spinel MgLu2S4, under biaxial strain of +3.6% in the (001) plane by DFT-PBEsol -> strain energy 12.85 meV/atom, average in-plane stress (tensile positive) 2.453 GPa
ordered Sc0.8In0.2N (R-3m, no. 166), under biaxial strain of -3% in the (0001) plane by DFT-PBEsol (remark: doubtful) -> strain energy 33.14 meV/atom